r²SCAN predicts that the (311) facet of purple plague (AuAl$_2$) in Fm-3m (12.7 Å film) has a near-Fermi-level density of states (DOS, window half-width ≈ 0.2 eV) of 0.420 states/eV per atom.
HSEsol gives the (110) surface of Y5Ag in P4/mmm (10.0 Å film) a near-Fermi-level density of states (DOS, window half-width ≈ 0.2 eV) of 1.382 states/eV per atom.
LDA predicts that MnPd$_4$ in I4/m (remark: not the ground state) has a near-Fermi-level density of states (DOS, window half-width ≈ 0.2 eV) of 1.165 states/eV per atom, a spin polarisation in the vicinity of the Fermi level of 24.11 % and a maximum local spin moment of 3.754 Bohr magnetons.
r²SCAN gives the (010) facet of La$_2$CuSi$_2$ in C2/m (4.2 Å film) (remark: doubtful) a near-Fermi-level density of states (DOS, window half-width ≈ 0.2 eV) of 0.688 states/eV per atom.
HSE gives the (110) facet of Ir$_2$InGa in P4/mmm (10.5 Å film) a near-Fermi-level density of states (DOS, window half-width ≈ 0.2 eV) of 0.398 states/eV per atom.
r²SCAN+D3(BJ)-ATM predicts that the (10-11) facet of Y$_3$Se$_2$ in R-3c (8.5 Å film) has a near-Fermi-level density of states (DOS, window half-width ≈ 0.2 eV) of 0.802 states/eV per atom.
HSE predicts that the (11-20) facet of TiNbAlN in P-6m2 (4.5 Å film) has a near-Fermi-level density of states (DOS, window half-width ≈ 0.2 eV) of 0.427 states/eV per atom.
HSE gives a (100) film of Ti2C (about 10 Å thick, with Ta for the outermost Ti) a near-Fermi-level density of states (DOS, window half-width ≈ 0.2 eV) of 0.405 states/eV per atom.